O-vacancy defect near the interface of an amorphous Al2O3 film on amorphous InGa3Zn2O8, 0.3 Å into the amorphous InGa3Zn2O8 from interface 1, total charge 0, reaction: the O vacancy + H2 → 2 H on its cations
functional: r²SCAN+rVV10
remark: one path at one site in one model; not checked against measurements
initial-state energy relative to the isolated neutral site and gas-phase H2: 0.26 eV
transition-state energy relative to the isolated neutral site and gas-phase H2: 1.65 eV